* BaMg2Cu2 (space group I4/mmm), +1.5% uniaxial strain along [001], other dimensions held: HSE06 wavenumber of the lowest-lying optical phonon at the Brillouin zone centre (negative if imaginary) 86.79 cm-1
* SiGe3O8 (space group P-4, tetragonal), +2.4% biaxial strain in the (001) plane, other dimensions held: rigid-ion Morse (force field) (remark: doubtful) wavenumber of the lowest-lying optical phonon at the Brillouin zone centre (negative if imaginary) 80.26 cm-1
* CdHgSTe (space group R3m, rhombohedral), -1.2% biaxial strain in the (10-10) plane: Stillinger-Weber (force field) wavenumber of the lowest-lying optical phonon at the Brillouin zone centre (negative if imaginary) 32.40 cm-1
* Sc4GeSe2S (space group P2/m, monoclinic): MACE-MPA-0 (machine-learned potential) wavenumber of the lowest-lying optical phonon at the Brillouin zone centre (negative if imaginary) 94.39 cm-1
* orthorhombic antimony(III) selenide (space group Pnma, orthorhombic), -3% biaxial strain in the (010) plane, other dimensions held: r²SCAN+D3(BJ) wavenumber of the lowest-lying optical phonon at the Brillouin zone centre (negative if imaginary) 22.28 cm-1
* Ca2CuSnN (space group P4/mmm, tetragonal): MACE-MPA-0 (machine-learned potential) wavenumber of the lowest-lying optical phonon at the Brillouin zone centre (negative if imaginary) -45.82 cm-1
* MgAl2TiO6 (space group R3, rhombohedral), -3.6% uniaxial strain along [0001]: MACE-MPA-0 (machine-learned potential) wavenumber of the lowest-lying optical phonon at the Brillouin zone centre (negative if imaginary) 237.3 cm-1
* FrLaS2 (space group P63/mmc, hexagonal): PET-MAD-S 1.6+D3(BJ) (machine-learned potential) wavenumber of the lowest-lying optical phonon at the Brillouin zone centre (negative if imaginary) 30.84 cm-1
* MgHgSn2As3P (space group P1, triclinic), +2.25% biaxial strain in the (001) plane: PBEsol wavenumber of the lowest-lying optical phonon at the Brillouin zone centre (negative if imaginary) 37.86 cm-1
* Cd3AsBr2Cl (space group Pm): PET-OMAD-S (machine-learned potential) wavenumber of the lowest-lying optical phonon at the Brillouin zone centre (negative if imaginary) 23.78 cm-1
* Ti2Zr2GeSi (space group P4mm, tetragonal): MACE-MPA-0 (machine-learned potential) wavenumber of the lowest-lying optical phonon at the Brillouin zone centre (negative if imaginary) 99.37 cm-1
* ζ′-Au5Sn, at 5 GPa: r2SCAN wavenumber of the lowest-lying optical phonon at the Brillouin zone centre (negative if imaginary) 40.35 cm-1
* Mg2Cu3S4Te (space group R3m, rhombohedral), -3% uniaxial strain along [0001]: r2SCAN wavenumber of the lowest-lying optical phonon at the Brillouin zone centre (negative if imaginary) 12.79 cm-1
* CdMgSe2 (space group Pmc21, orthorhombic): LDA wavenumber of the lowest-lying optical phonon at the Brillouin zone centre (negative if imaginary) 32.53 cm-1
* MgHf3N4 (space group Pm-3m, cubic): PET-MAD-S 1.6 (machine-learned potential) wavenumber of the lowest-lying optical phonon at the Brillouin zone centre (negative if imaginary) 140.1 cm-1
* CaF2-type nickel disilicide, +2.25% shear strain between [110] and [001]: r2SCAN wavenumber of the lowest-lying optical phonon at the Brillouin zone centre (negative if imaginary) 307.5 cm-1
* zinc blende boron phosphide (space group F-43m, cubic), +3% shear strain between [110] and [001]: SevenNet-0 (machine-learned potential) wavenumber of the lowest-lying optical phonon at the Brillouin zone centre (negative if imaginary) 570.3 cm-1
* CdIn2Se4 (space group P-42m): r2SCAN wavenumber of the lowest-lying optical phonon at the Brillouin zone centre (negative if imaginary) 50.97 cm-1, average electronic part of the relative permittivity 6.577, long-wavelength refractive index n_∞ averaged over polarisation directions 2.564
* In3AlPSb3 (space group R3m, rhombohedral): r2SCAN wavenumber of the lowest-lying optical phonon at the Brillouin zone centre (negative if imaginary) 30.58 cm-1
* Ti2TaS5Se (space group P3m1, trigonal), at 6 GPa: r²SCAN+D3(BJ) wavenumber of the lowest-lying optical phonon at the Brillouin zone centre (negative if imaginary) 43.58 cm-1
* AgBS2 (space group C2/c, monoclinic), -2% biaxial strain in the (001) plane: HSE06+D3 wavenumber of the lowest-lying optical phonon at the Brillouin zone centre (negative if imaginary) 49.10 cm-1
* AgCo4Sn (space group F-43m, cubic): HSE06 (remark: doubtful) wavenumber of the lowest-lying optical phonon at the Brillouin zone centre (negative if imaginary) -286.6 cm-1
* MgPd5 (space group Cmmm), at 3 GPa: HSE06 wavenumber of the lowest-lying optical phonon at the Brillouin zone centre (negative if imaginary) 116.8 cm-1
* VP (space group I41md): BEEF-vdW wavenumber of the lowest-lying optical phonon at the Brillouin zone centre (negative if imaginary) 222.9 cm-1